CdSeO₃ (Pnma) was studied in HSE06@PBE, where its calculated widest gap in the density of states around E_F equals 4.591 eV and its calculated E_LUMO − E_HOMO equals 4.591 eV.